Simulation summary

SrCu2Au3 in P6/mmm was studied in DFT (r2SCAN), where its shear modulus μ equals 31.0 GPa, its modulus of elasticity in tension equals 84.3 GPa, its Poisson's ratio (μ) equals 0.36, its ρ equals 11.7 g/cm^3, its bulk modulus (K) equals 98.3 GPa and its elastic anisotropy (universal index) equals 0.48.
double half-Heusler FeNiSb$_{2}$Ti$_{2}$ was studied in DFT (r2SCAN), where its shear modulus μ equals 80.1 GPa, its modulus of elasticity in tension equals 204 GPa, its Poisson's ratio (μ) equals 0.27, its ρ equals 7.42 g/cm^3, its bulk modulus (K) equals 148 GPa and its elastic anisotropy (universal index) equals 0.09.
Within r2SCAN+rVV10, C$_{28}$H$_{32}$O$_{4}$S$_{2}$ in P$\bar{1}$ is found to have a shear modulus μ of 5.6 GPa, a modulus of elasticity in tension of 14.5 GPa, a Poisson's ratio (μ) of 0.29, a ρ of 1.39 g/cm^3, a bulk modulus (K) of 10.5 GPa and an elastic anisotropy (universal index) of 4.8.
Li2BaSi in Pmmn was studied in DFT (r2SCAN), where its shear modulus μ equals 16.3 GPa, its modulus of elasticity in tension equals 41.1 GPa, its Poisson's ratio (μ) equals 0.26, its ρ equals 3.01 g/cm^3, its bulk modulus (K) equals 27.6 GPa and its elastic anisotropy (universal index) equals 1.3. In the lab, it shows a density of 2.99 g/cm³ (X-ray density).
Within DFT (r2SCAN), Ca$_{2}$MgN$_{2}$ in P2$_{1}$/c is found to have a shear modulus μ of 42.0 GPa, a modulus of elasticity in tension of 103 GPa, a Poisson's ratio (μ) of 0.23, a ρ of 2.81 g/cm^3, a bulk modulus (K) of 52.8 GPa and an elastic anisotropy (universal index) of 2.6.
NbPt6Cu in P4/mmm was studied in DFT (r2SCAN), where its shear modulus μ equals 90.6 GPa, its modulus of elasticity in tension equals 243 GPa, its Poisson's ratio (μ) equals 0.34, its ρ equals 18.3 g/cm^3, its bulk modulus (K) equals 255 GPa and its elastic anisotropy (universal index) equals 0.33.
Ba3Ti4O9 in C2 was studied in r2SCAN+U, where its shear modulus μ equals 60.8 GPa, its modulus of elasticity in tension equals 158 GPa, its Poisson's ratio (μ) equals 0.30, its ρ equals 5.73 g/cm^3, its bulk modulus (K) equals 132 GPa and its elastic anisotropy (universal index) equals 0.88.
Within r2SCAN+rVV10, Sb$_{4}$TeY$_{5}$ in Immm is found to have a shear modulus μ of 41.9 GPa, a modulus of elasticity in tension of 104 GPa, a Poisson's ratio (μ) of 0.24, a ρ of 5.97 g/cm^3, a bulk modulus (K) of 66.3 GPa and an elastic anisotropy (universal index) of 1.1.
Ba6SeS3Br2 in C2/m was studied in r2SCAN+rVV10, where its shear modulus μ equals 21.5 GPa, its modulus of elasticity in tension equals 55.0 GPa, its Poisson's ratio (μ) equals 0.28, its ρ equals 4.75 g/cm^3, its bulk modulus (K) equals 41.0 GPa and its elastic anisotropy (universal index) equals 2.3.
BaAgInTe3 in P21/m was studied in r2SCAN+rVV10, where its shear modulus μ equals 17.9 GPa, its modulus of elasticity in tension equals 45.9 GPa, its Poisson's ratio (μ) equals 0.28, its ρ equals 6.36 g/cm^3, its bulk modulus (K) equals 33.7 GPa and its elastic anisotropy (universal index) equals 0.54.
Within DFT (r2SCAN), CaGaLa in P6$_{3}$/mmc is found to have a shear modulus μ of 28.8 GPa, a modulus of elasticity in tension of 70.4 GPa, a Poisson's ratio (μ) of 0.22, a ρ of 4.78 g/cm^3, a bulk modulus (K) of 42.2 GPa and an elastic anisotropy (universal index) of 0.30.
Cs2HAsO4·2H2O in P21/c was studied in DFT (r2SCAN), where its shear modulus μ equals 9.1 GPa, its modulus of elasticity in tension equals 24.5 GPa, its Poisson's ratio (μ) equals 0.34, its ρ equals 3.64 g/cm^3, its bulk modulus (K) equals 24.7 GPa and its elastic anisotropy (universal index) equals 1.7.
Within DFT (r2SCAN), Dy$_{2}$Ni$_{3}$Si$_{5}$ in Ibam is found to have a shear modulus μ of 85.3 GPa, a modulus of elasticity in tension of 214 GPa, a Poisson's ratio (μ) of 0.26, a ρ of 7.20 g/cm^3, a bulk modulus (K) of 146 GPa and an elastic anisotropy (universal index) of 0.19.
As$_{2}$PSc$_{4}$Se in P2/m was studied in DFT (r2SCAN), where its shear modulus μ equals 65.4 GPa, its modulus of elasticity in tension equals 159 GPa, its Poisson's ratio (μ) equals 0.22, its ρ equals 4.56 g/cm^3, its bulk modulus (K) equals 94.3 GPa and its elastic anisotropy (universal index) equals 0.33.
Within DFT (r2SCAN), Eu3Rh8B6 in Fmmm is found to have a shear modulus μ of 96.7 GPa, a modulus of elasticity in tension of 247 GPa, a Poisson's ratio (μ) of 0.28, a ρ of 9.58 g/cm^3, a bulk modulus (K) of 183 GPa and an elastic anisotropy (universal index) of 0.09.
CaLa2FeO6 in C2/m was studied in r2SCAN+U, where its shear modulus μ equals 48.8 GPa, its modulus of elasticity in tension equals 130 GPa, its Poisson's ratio (μ) equals 0.34, its ρ equals 5.83 g/cm^3, its bulk modulus (K) equals 128 GPa and its elastic anisotropy (universal index) equals 2.0.